Calculated properties

ωB97M-V//ωB97X-D3(BJ) run on gas-phase dissociative ionization e⁻ + SiH2(NEt2)2 → SiH(NEt2)2⁺ + H + 2 e⁻ (remark: not checked against measurements) finished: thermodynamic threshold (T = 0 K) = 9.08 eV